DFT results

Q: What does HSE06 hybrid DFT give for triclinic K3Na2LiAsP17 (space group #1)?
A: The volume per atom is 26.3 Å³/atom.

Q: What does r2SCAN meta-GGA give for orthorhombic Tb5P2S3 (space group #71)?
A: The formation energy per atom is -2.19 eV/atom.

Q: What does HSE06 hybrid DFT give for Ag3TaS4 (space group Pmn21)?
A: The theoretical smallest direct gap is 2.56 eV.

Q: What does r2SCAN meta-GGA give for tetragonal Li2GeV2O8 (space group #81)?
A: The net magnetization is 0.00 μB/atom.

Task: estimate the r2SCAN meta-GGA result for MgAl2GeN4 (space group Cmc21).
Answer: volume per atom 11.0 Å³/atom

Q: What does r2SCAN+rVV10 give for rock-salt magnesium selenide (space group #225)?
A: The volume per atom is 20.3 Å³/atom.

Task: estimate the r2SCAN+rVV10 result for cubic W3Mn (space group #225).
Answer: B0 259 GPa

Q: What does DFT (PBEsol) give for tetragonal Ta4NbRe3 (space group #123)?
A: The phonon-limited resistivity along the most conductive direction at 300 K, including spin-orbit coupling is 4.53 μΩ-cm, the ρ_max/ρ_min over crystal directions (SOC included) is 1.80, the phonon contribution to the resistivity at 77 K (Ziman formula, spin-orbit effects included) is 0.74 μΩ-cm, the temperature coefficient of the phonon-limited resistivity at 300 K with spin-orbit coupling is 0.367 % per K, the Drude scattering time τ at 300 K (with SOC) is 32.9 fs and the Drude plasma frequency ωp from PBEsol with SOC is 5.28 eV.

Task: estimate the r2SCAN meta-GGA result for orthorhombic BeB2CN4 (space group #31).
Answer: energy relative to competing phases 101 meV/atom

Q: What does r2SCAN, with independent particles give for rhombohedral Y2Ir3Cu (space group #166)?
A: The imaginary part of the film's refractive index at 193 nm is 2.04, the film RI at 193 nm is 1.70 and the thickness for OD 3 at 193 nm is 53 nm.

Task: estimate the r2SCAN+rVV10, from the optical spectrum result for tetragonal Ta3Te2 (space group #139).
Answer: intraband plasma frequency 4.25 eV

Q: What does r2SCAN meta-GGA give for the (0001) surface of rhombohedral ZnSn(BO3)2 (space group #148) (remark: may be polar)?
A: The E_surf is 2.23 J m-2.

Q: What does r2SCAN meta-GGA give for the (001) surface of monoclinic Gd4Al4O11 (space group #6)?
A: The E_surf is 1.55 J m-2.

Task: estimate the r2SCAN meta-GGA result for trigonal Zn4Si (space group #164) (spin-restricted).
Answer: formation energy per atom 0.13 eV/atom

Task: estimate the the Bethe-Salpeter equation (on r2SCAN's bands) result for triclinic Rb7GaP8O24 (space group #1) (gap: G0W0).
Answer: BSE-calculated electron–hole binding energy of the lowest-lying spin-singlet exciton 1.633 eV, total oscillator strength density of the lowest-lying bright exciton 0.71 per nm³, polarization-maximized oscillator strength of the lowest bright excitonic transition 2.1 per nm³ and energy of the lowest singlet exciton relative to the lowest triplet 1895.7 meV

Q: What does r2SCAN+rVV10 give for rhombohedral indium(II) selenide?
A: The theoretical Kane energy at the minimum direct band gap is 3.09 eV.